With DFT (r2SCAN), we obtain for VFe₄Zn (F-43m) a n(V 3d) per atom summed over filled states of 3.9, an occupied V 3d band centre relative to EF of -2.06 eV, a n(Fe 3d) per atom summed over filled states of 6.8, an occupied Fe 3d band centre relative to EF of -2.64 eV, a n(Zn 3d) per atom summed over filled states of 10 and an occupied Zn 3d band centre relative to EF of -7.36 eV. Calculations on HoAu₂ (I4/mmm) with DFT (r2SCAN) yield a n(Ho 5d) per atom summed over filled states of 2.3, an occupied Ho 5d band centre relative to EF of -3.15 eV, a n(Au 5d) per atom summed over filled states of 9.6 and an occupied Au 5d band centre relative to EF of -4.92 eV. Calculations on Co₂Mn₃Fe(PO₄)₆ (P1) with r2SCAN+U yield a n(Co 3d) per atom summed over filled states of 7.1, an occupied Co 3d band centre relative to the VBM of -3.16 eV, a n(Mn 3d) per atom summed over filled states of 4.8, an occupied Mn 3d band centre relative to the VBM of -4.74 eV, a n(Fe 3d) per atom summed over filled states of 5.6 and an occupied Fe 3d band centre relative to the VBM of -6.42 eV. With DFT (r2SCAN), we obtain for CuMoO4-III (P-1) a n(Cu 3d) per atom summed over filled states of 9.2, an occupied Cu 3d band centre relative to the VBM of -1.99 eV, a n(Mo 4d) per atom summed over filled states of 3.4, an occupied Mo 4d band centre relative to the VBM of -4.79 eV, a n(O 2p) per atom summed over filled states of 4.8 and an occupied O 2p band centre relative to the VBM of -3.35 eV. Calculations on CoMn₂Ti₃(PO₄)₆ (P1) with r2SCAN+U yield a n(P 3p) per atom summed over filled states of 1.0, an occupied P 3p band centre relative to the VBM of -6.52 eV, a n(O 2p) per atom summed over filled states of 5.0 and an occupied O 2p band centre relative to the VBM of -4.32 eV. With DFT (r2SCAN), we obtain for La₂AuGe₃ (Imm2) a n(Ge 4s) per atom summed over filled states of 1.3, an occupied Ge 4s band centre relative to EF of -8.89 eV, a n(Ge 4p) per atom summed over filled states of 2.9 and an occupied Ge 4p band centre relative to EF of -3.06 eV. With r2SCAN+rVV10, we obtain for KHg₂InBr₈ (P-1) a n(K 3p) per atom summed over filled states of 6.0, an occupied K 3p band centre relative to the VBM of -11.89 eV, a n(Hg 5d) per atom summed over filled states of 10, an occupied Hg 5d band centre relative to the VBM of -5.65 eV, a n(In 5s) per atom summed over filled states of 0.9 and an occupied In 5s band centre relative to the VBM of -5.66 eV. With DFT (r2SCAN), we obtain for Nb₄InC₂As (P-6m2) a n(C 2p) per atom summed over filled states of 3.2, an occupied C 2p band centre relative to EF of -4.69 eV, a n(As 4s) per atom summed over filled states of 1.5, an occupied As 4s band centre relative to EF of -11.99 eV, a n(As 4p) per atom summed over filled states of 3.5 and an occupied As 4p band centre relative to EF of -4.09 eV.